Computed values

| compound | symmetry | functional | result |
|---|---|---|---|
| Ta4GaC2P | P-6m2, no. 187 | DFT-r2SCAN | ρ(300 K) 20.9 μΩ·cm |
| Ag4Ta2AsPO12 | P1 | DFT-r2SCAN | ε∞ (isotropic average) 3.899; direction-averaged n(0) 1.974 |